We ran DFT (r2SCAN) on antifluorite dicalcium germanide and found that its calculated direct gap E$_g$^dir is 0.82 eV.

When CaMgSiS4 in Pnma is calculated with DFT (r2SCAN), the calculated direct gap E$_g$^dir is 3.66 eV.

When the beryllium gallium aluminum iodide Be$_3$Ga$_7$AlI$_{16}$ in P1 is calculated with DFT (r2SCAN), the calculated direct gap E$_g$^dir is 2.80 eV.

We ran DFT (r2SCAN) on the potassium barium vanadium oxide KBaVO$_4$ in Pnma and found that its calculated direct gap E$_g$^dir is 4.41 eV.

We ran hybrid DFT (HSE06) on Tl$_2$SrXeS$_2$ in P$\bar{3}$m1 and found that its calculated direct gap E$_g$^dir is 2.52 eV.

We ran HSE06+D3 on GaOCl in P4/nmm and found that its calculated direct gap E$_g$^dir is 2.62 eV and its crystallographic density D$_x$ is 4.46 g/cm^3.

Experimentally, La2S3 (γ, Th3P4-defect structure, I-43d) has an optical gap of 2.8 eV. We ran hybrid DFT (HSE06) on α-lanthanum(III) sulfide and found that its calculated direct gap E$_g$^dir is 1.73 eV.

When BaTeI in C2/m is calculated with hybrid DFT (HSE06), the calculated direct gap E$_g$^dir is 1.08 eV.